crystal	symmetry	system	functional	remark	result
InGaZnO4	P2/m	interstitial F next to interstitial H, with its cations ordered, net spin 1 μB at charge +1 and 0 μB at charge 0	r2SCAN	the same atoms are lower as another defect; one charge would lose its carrier to a band; the carrier changes its orbital on the way; from an extrapolated curve; such barriers missed their lab check, and real ones can be far lower	electron capture barrier from Marcus theory (initial charge state +1) 0.23 eV; height of the crossing point above the initial-state minimum in the configuration coordinate diagram, hole capture at q = 0 0.32 eV; Marcus activation energy for hole capture by the defect in charge state 0 0.33 eV
compacted amorphous SiO2	-	one Ne atom	transition-state theory on r²SCAN on r²SCAN+rVV10 geometries	not checked against measurements; the glass is a bond-switching model; uncertain by an order of magnitude or more; a real film may be far more permeable	common logarithm of the infinite-dilution permeability in mol m⁻¹ s⁻¹ Pa⁻¹ at T = 25 °C (median of 5 supercells) -30.3; common logarithm of the infinite-dilution permeability in mol m⁻¹ s⁻¹ Pa⁻¹ at T = 200 °C (median of 5 supercells) -24.3; common logarithm of the infinite-dilution permeability in mol m⁻¹ s⁻¹ Pa⁻¹ at T = 400 °C (median of 5 supercells) -21.2; common logarithm of the infinite-dilution permeability in mol m⁻¹ s⁻¹ Pa⁻¹ at T = 900 °C (median of 5 supercells) -18.1
amorphous HfO2 with 6.7 OH/nm²	-	reaction [C4H9O3P]H* + MoO2Cl2 → [C4H9O3P]MoOCl2(OH)* at a full inhibitor layer of butylphosphonic acid (bound by BuPO3H2 + OH* → PC4H10O3* + H2O; 3.3 per nm²), less one molecule per cell,, 1.19 nm² cell	r²SCAN+rVV10	not checked against measurements; one patch of a glass that a learned potential made	transition-state energy referenced to the reactants at infinite separation 0.30 eV; activation barrier relative to the adsorbed state 1.40 eV; ΔE_rxn (separated reactants → adsorbed products) -0.92 eV
Ru(0001), with a quarter layer of O in hcp hollows (2×2)	-	Al atom (in C3H9AlN; bonded to N, and to O and 2 Ru of the surface) of reacted AlH3(NMe3) (split into C3H11AlN (on O and Ru) and H (on Ru)), coverage 0.99 per nm²	PBEsol ΔSCF on r²SCAN+rVV10 geometries	its lab check passed, but had no case like this; its calibration, in a metal, may not carry over; other products may be lower	binding energy Eb of the aluminum 2p3/2 level with respect to the Fermi energy after calibration to one experimental line 72.87 eV